## rhombohedral cesium sodium sulfide CsNaS (R$\bar{3}$m, rhombohedral)
TASK results
remark: doubtful
hole eff. mass (directional harmonic avg.): 6.960 mₑ

## Ba3Se2Te (P-3m1)
DFT (LDA) results
hole eff. mass (directional harmonic avg.): 0.464 mₑ
modulus of rigidity (Hill average): 22.38 GPa
VRH Young's modulus: 56.79 GPa
single-crystal elastic constant C11: 69.03 GPa
single-crystal elastic constant C12: 22.14 GPa

## monoclinic Pb$_3$S$_2$BrCl (Cm, monoclinic)
mBEEF results
hole eff. mass (directional harmonic avg.): 0.429 mₑ
ΔH$_{mix}$ relative to Pb$_3$S$_2$Br$_2$ (C2/m) and Pb$_3$S$_2$Cl$_2$ (C2/m): 1.150 meV/atom

## Zn2GeSiSbP3 (P1)
DFT-r2SCAN results
hole eff. mass (directional harmonic avg.): 0.215 mₑ

## hexagonal potassium gold bromide KAuBr$_2$ (P6$_3$/mmc, hexagonal)
DFT-PBEsol results
remark: doubtful
hole eff. mass (directional harmonic avg.): 1.594 mₑ

## orthorhombic VRb$_2$Cl$_3$F (Immm, orthorhombic)
DFT-r2SCAN results
remark: not the ground state
hole eff. mass (directional harmonic avg.): 2.614 mₑ
maximum local spin moment: 2.410 μ_B

## RbLiCdSeS (C2221)
r²SCAN+D4 results
hole eff. mass (directional harmonic avg.): 0.780 mₑ

## hexagonal cesium scandium telluride CsScTe$_2$ (P6$_3$/mmc, hexagonal)
DFT-r2SCAN results
hole eff. mass (directional harmonic avg.): 0.383 mₑ

## rhombohedral SnMgGe$_2$O$_6$ (R3, rhombohedral)
r²SCAN+rVV10 results
remark: doubtful
hole eff. mass (directional harmonic avg.): 0.845 mₑ

## trigonal Mg$_2$SCl$_2$ (P$\bar{3}$m1, trigonal)
r²SCAN+rVV10 results
hole eff. mass (directional harmonic avg.): 0.684 mₑ

## monoclinic strontium calcium oxide SrCaO$_4$ (C2, monoclinic)
DFT-PBEsol results
hole eff. mass (directional harmonic avg.): 1.495 mₑ
modulus of rigidity (Hill average): 39.67 GPa
VRH Young's modulus: 103.2 GPa
ν (Hill average): 0.301
isotropic aggregate V$_P$: 5.974 km/s

## trigonal PbLaSbO$_6$ (P312, trigonal)
DFT-PBEsol results
remark: doubtful
hole eff. mass (directional harmonic avg.): 2.192 mₑ

## rhombohedral Co$_4$P$_4$Se$_3$S (R3, rhombohedral)
DFT-PBEsol results
hole eff. mass (directional harmonic avg.): 0.424 mₑ
modulus of rigidity (Hill average): 123.6 GPa
VRH Young's modulus: 296.3 GPa
Γ-point frequency of the computational cell's topmost phonon branch: 420.5 1/cm
ΔH$_{mix}$ relative to CoPSe (P213) and CoPS (P213): 11.52 meV/atom
ν (Hill average): 0.199

## tetragonal TlBa$_2$SbO$_6$ (I4/m, tetragonal)
DFT (LDA) results
hole eff. mass (directional harmonic avg.): 1.354 mₑ

## orthorhombic K$_5$H$_4$I (Immm, orthorhombic)
DFT (LDA) results
remark: doubtful
hole eff. mass (directional harmonic avg.): 3.769 mₑ

## monoclinic radium sulfide RaS$_2$ (C2/c, monoclinic)
TASK results
remark: doubtful
hole eff. mass (directional harmonic avg.): 2.022 mₑ